compound & case & method & remark & result \\
\hline
the gas-phase reaction GeCl3(hmds) → GeCl3 + hmds & hmds: bis(trimethylsilyl)amido & a collision-limit estimate on r2SCAN-D4//PBE0-D3(BJ) & not checked against measurements & upper bound on log10(k∞/s⁻¹) at 200 °C -15.3; upper bound on log10(k∞/s⁻¹) at 300 °C -8.9; upper bound on log10(k∞/s⁻¹) at 400 °C -4.4 \\
gas-phase reaction V(NtBu)(OtBu)3 → V(NtBu)(OtBu)2 + OtBu & - & a collision-limit estimate on ωB97M-V//PBE0-D3(BJ) & not checked against measurements & upper bound on log10(k∞/s⁻¹) at 200 °C -15.6; upper bound on log10(k∞/s⁻¹) at 300 °C -9.1; upper bound on log10(k∞/s⁻¹) at 400 °C -4.6 \\
gas-phase reaction Sn(OSiMe3)4 → Sn(OSiMe3)3 + OSiMe3 & - & a collision-limit estimate on r2SCAN-D4//PBE0-D3(BJ) & not checked against measurements & upper bound on log10(k∞/s⁻¹) at 200 °C -21.0; upper bound on log10(k∞/s⁻¹) at 300 °C -13.7; upper bound on log10(k∞/s⁻¹) at 400 °C -8.7 \\
the gas-phase reaction LaCl2(NHMe) → LaCl2 + NHMe & - & a collision-limit estimate on CCSD(T)//PBE0-D3(BJ) & not checked against measurements & upper bound on log10(k∞/s⁻¹) at 200 °C -24.1; upper bound on log10(k∞/s⁻¹) at 300 °C -16.7; upper bound on log10(k∞/s⁻¹) at 400 °C -11.5 \\
gas-phase reaction Co(acac)(cod) → Co(cod) + acac & acac: acetylacetonato, cod: 1,5-cyclooctadiene & a collision-limit estimate on PBE0-D3(BJ) & not checked against measurements; a ground state's spin is unsure & upper bound on log10(k∞/s⁻¹) at 200 °C -25.8; upper bound on log10(k∞/s⁻¹) at 300 °C -17.8; upper bound on log10(k∞/s⁻¹) at 400 °C -12.2 \\
gas-phase reaction GeHBr3 → GeHBr2 + Br & - & a collision-limit estimate on r2SCAN-D4//PBE0-D3(BJ) & not checked against measurements & upper bound on log10(k∞/s⁻¹) at 200 °C -16.8; upper bound on log10(k∞/s⁻¹) at 300 °C -10.9; upper bound on log10(k∞/s⁻¹) at 400 °C -6.7 \\
the gas-phase reaction Co(acnac)3 → Co(acnac)2 + acnac & acnac: 4-methylamino-3-penten-2-onato & a collision-limit estimate on ωB97M-V//PBE0-D3(BJ) & not checked against measurements; the functionals disagree widely; a ground state's spin is unsure & upper bound on log10(k∞/s⁻¹) at 200 °C 3.9; upper bound on log10(k∞/s⁻¹) at 300 °C 7.4; upper bound on log10(k∞/s⁻¹) at 400 °C 9.8 \\
the gas-phase reaction Ba(NEt2)2 → Ba(NEt2) + NEt2 & - & a collision-limit estimate on ωB97M-V//PBE0-D3(BJ) & not checked against measurements & upper bound on log10(k∞/s⁻¹) at 200 °C -10.5; upper bound on log10(k∞/s⁻¹) at 300 °C -5.2; upper bound on log10(k∞/s⁻¹) at 400 °C -1.5 \\
the gas-phase reaction Ir(iPr-amd)(cod) → Ir(iPr-amd) + cod & cod: 1,5-cyclooctadiene, iPr-amd: N,N'-diisopropylacetamidinato & a collision-limit estimate on ωB97M-V//PBE0-D3(BJ) & not checked against measurements & upper bound on log10(k∞/s⁻¹) at 200 °C -29.1; upper bound on log10(k∞/s⁻¹) at 300 °C -20.3; upper bound on log10(k∞/s⁻¹) at 400 °C -14.1 \\
gas-phase reaction Pb(NEt2)4 → Pb(NEt2)3 + NEt2 & - & a collision-limit estimate on PBE0-D3(BJ) & not checked against measurements & upper bound on log10(k∞/s⁻¹) at 200 °C 11.2; upper bound on log10(k∞/s⁻¹) at 300 °C 13.0 \\
gas-phase reaction Ru(acnac)3 → Ru(acnac)2 + acnac & acnac: 4-methylamino-3-penten-2-onato & a collision-limit estimate on ωB97M(2)//PBE0-D3(BJ) & not checked against measurements & upper bound on log10(k∞/s⁻¹) at 200 °C -17.2; upper bound on log10(k∞/s⁻¹) at 300 °C -10.4; upper bound on log10(k∞/s⁻¹) at 400 °C -5.7 \\
gas-phase reaction [Y(OH)3]2 → 2 Y(OH)3 & - & a collision-limit estimate on ωB97M(2)//PBE0-D3(BJ) & not checked against measurements & upper bound on log10(k∞/s⁻¹) at 200 °C -11.4; upper bound on log10(k∞/s⁻¹) at 300 °C -6.2; upper bound on log10(k∞/s⁻¹) at 400 °C -2.6 \\
gas-phase reaction Ta(NMe2)3 → Ta(NMe2)2 + NMe2 & - & a collision-limit estimate on ωB97M-V//PBE0-D3(BJ) & not checked against measurements & upper bound on log10(k∞/s⁻¹) at 200 °C -19.5; upper bound on log10(k∞/s⁻¹) at 300 °C -12.6; upper bound on log10(k∞/s⁻¹) at 400 °C -7.9 \\
gas-phase reaction Mn(triaz)2 → Mn(triaz) + triaz & triaz: 1,3-diisopropyltriazenido & a collision-limit estimate on PBE0-D3(BJ) & not checked against measurements & upper bound on log10(k∞/s⁻¹) at 200 °C -19.9; upper bound on log10(k∞/s⁻¹) at 300 °C -12.8; upper bound on log10(k∞/s⁻¹) at 400 °C -7.8 \\
gas-phase reaction Si(NH2)(OMe)3 → Si(NH2)(OMe)2 + OMe & - & a collision-limit estimate on ωB97M-V//PBE0-D3(BJ) & not checked against measurements & upper bound on log10(k∞/s⁻¹) at 200 °C -37.6; upper bound on log10(k∞/s⁻¹) at 300 °C -27.7; upper bound on log10(k∞/s⁻¹) at 400 °C -20.7 \\
gas-phase reaction Ge(OiPr)4 → Ge(OiPr)3 + OiPr & - & a collision-limit estimate on r2SCAN-D4//PBE0-D3(BJ) & not checked against measurements & upper bound on log10(k∞/s⁻¹) at 200 °C -18.7; upper bound on log10(k∞/s⁻¹) at 300 °C -11.7; upper bound on log10(k∞/s⁻¹) at 400 °C -6.8 \\
gas-phase reaction SH2 → SH + H & - & a collision-limit estimate on PBE0-D3(BJ) & not checked against measurements & upper bound on log10(k∞/s⁻¹) at 200 °C -24.8; upper bound on log10(k∞/s⁻¹) at 300 °C -17.6; upper bound on log10(k∞/s⁻¹) at 400 °C -12.6 \\
gas-phase reaction Mo(PhEt)2 → Mo(PhEt) + PhEt & PhEt: ethylbenzene & a collision-limit estimate on CCSD(T)//PBE0-D3(BJ) & not checked against measurements & upper bound on log10(k∞/s⁻¹) at 200 °C -21.1; upper bound on log10(k∞/s⁻¹) at 300 °C -13.8; upper bound on log10(k∞/s⁻¹) at 400 °C -8.7 \\
gas-phase reaction CoCp(CO)(OH2) → CoCp(CO) + H2O & - & a collision-limit estimate on PBE0-D3(BJ) & not checked against measurements; a ground state's spin is unsure; at the collision or kT/h limit & upper bound on log10(k∞/s⁻¹) at 200 °C 13.0 \\
gas-phase reaction Ag(hfac) → Ag + hfac & hfac: hexafluoroacetylacetonato & a collision-limit estimate on ωB97M(2)//PBE0-D3(BJ) & not checked against measurements & upper bound on log10(k∞/s⁻¹) at 200 °C -14.6; upper bound on log10(k∞/s⁻¹) at 300 °C -9.0; upper bound on log10(k∞/s⁻¹) at 400 °C -5.1 \\
gas-phase reaction Se(NMe2) → Se + NMe2 & - & a collision-limit estimate on PBE0-D3(BJ) & not checked against measurements & upper bound on log10(k∞/s⁻¹) at 200 °C -10.4; upper bound on log10(k∞/s⁻¹) at 300 °C -5.7; upper bound on log10(k∞/s⁻¹) at 400 °C -2.4 \\
gas-phase reaction SiCl3(iPr-amd) → SiCl3 + iPr-amd & iPr-amd: N,N'-diisopropylacetamidinato & a collision-limit estimate on ωB97M-V//PBE0-D3(BJ) & not checked against measurements & upper bound on log10(k∞/s⁻¹) at 200 °C -25.6; upper bound on log10(k∞/s⁻¹) at 300 °C -17.5; upper bound on log10(k∞/s⁻¹) at 400 °C -11.8 \\
gas-phase reaction InHCl2 → InHCl + Cl & - & a collision-limit estimate on CCSD(T)//PBE0-D3(BJ) & not checked against measurements & upper bound on log10(k∞/s⁻¹) at 200 °C -24.9; upper bound on log10(k∞/s⁻¹) at 300 °C -17.6; upper bound on log10(k∞/s⁻¹) at 400 °C -12.5 \\
gas-phase reaction InEt → In + Et & - & a collision-limit estimate on r2SCAN-D4//PBE0-D3(BJ) & not checked against measurements; spin-orbit coupling is treated only roughly & upper bound on log10(k∞/s⁻¹) at 200 °C -2.3; upper bound on log10(k∞/s⁻¹) at 300 °C 0.9; upper bound on log10(k∞/s⁻¹) at 400 °C 3.2 \\
gas-phase reaction Pb(NMe2)3 → Pb(NMe2)2 + NMe2 & - & a collision-limit estimate on PBE0-D3(BJ) & not checked against measurements; at the collision or kT/h limit & upper bound on log10(k∞/s⁻¹) at 300 °C 13.1 \\
gas-phase reaction TiFCl3 → TiCl3 + F & - & a collision-limit estimate on CCSD(T)//PBE0-D3(BJ) & not checked against measurements & upper bound on log10(k∞/s⁻¹) at 200 °C -41.3; upper bound on log10(k∞/s⁻¹) at 300 °C -31.1; upper bound on log10(k∞/s⁻¹) at 400 °C -24.0 \\
gas-phase reaction NbCl4(OMe) → NbCl4 + OMe & - & a collision-limit estimate on r2SCAN-D4//PBE0-D3(BJ) & not checked against measurements & upper bound on log10(k∞/s⁻¹) at 200 °C -16.5; upper bound on log10(k∞/s⁻¹) at 300 °C -10.3; upper bound on log10(k∞/s⁻¹) at 400 °C -6.0 \\
the gas-phase reaction MoMe5 → MoMe4 + Me & - & a collision-limit estimate on CCSD(T)//PBE0-D3(BJ) & not checked against measurements & upper bound on log10(k∞/s⁻¹) at 200 °C 2.7; upper bound on log10(k∞/s⁻¹) at 300 °C 5.3; upper bound on log10(k∞/s⁻¹) at 400 °C 7.2 \\
gas-phase reaction [Y(NMe2)3]2 → 2 Y(NMe2)3 & - & a collision-limit estimate on r2SCAN-D4//PBE0-D3(BJ) & not checked against measurements & upper bound on log10(k∞/s⁻¹) at 200 °C -7.0; upper bound on log10(k∞/s⁻¹) at 300 °C -2.4; upper bound on log10(k∞/s⁻¹) at 400 °C 0.9 \\
gas-phase reaction BMe3(NH2Me) → BMe3 + MeNH2 & - & a collision-limit estimate on ωB97M-V//PBE0-D3(BJ) & not checked against measurements & upper bound on log10(k∞/s⁻¹) at 200 °C 11.5; upper bound on log10(k∞/s⁻¹) at 300 °C 12.8 \\
gas-phase reaction CoCp(CO)(thf) → CoCp(thf) + CO & thf: tetrahydrofuran & a collision-limit estimate on ωB97M(2)//PBE0-D3(BJ) & not checked against measurements; the functionals disagree widely; a ground state's spin is unsure & upper bound on log10(k∞/s⁻¹) at 200 °C 2.1; upper bound on log10(k∞/s⁻¹) at 300 °C 4.9; upper bound on log10(k∞/s⁻¹) at 400 °C 6.9 \\
the gas-phase reaction TaCl4(NH2) → TaCl3(NH2) + Cl & - & a collision-limit estimate on CCSD(T)//PBE0-D3(BJ) & not checked against measurements & upper bound on log10(k∞/s⁻¹) at 200 °C -23.8; upper bound on log10(k∞/s⁻¹) at 300 °C -16.5; upper bound on log10(k∞/s⁻¹) at 400 °C -11.4 \\